Simulation summary

compound & symmetry & system & theory & result \\
\hline
Ti$_{3}$Pt & Pm$\bar{3}$m & - & DFT (r2SCAN) & N(E) within ~0.2 eV of E$_{F}$ 1.384 states/eV per atom; mean carrier speed at the Fermi energy 2.204 10⁵ m/s \\
C$_{4}$H$_{5}$F$_{3}$O$_{3}$ & P$\bar{1}$ & P = 3 GPa & TPSSh & calculated band gap E$_{g}$ 6.15 eV \\